PBEsol+D3(BJ) predicts that a sheet of Al3In3Se4S2 (remark: doubtful: it includes the strain energy of another functional's geometry) has a mixing energy relative to isostructural In₃Se₂S and Al₃Se₂S sheets of -9.831 meV atom⁻¹.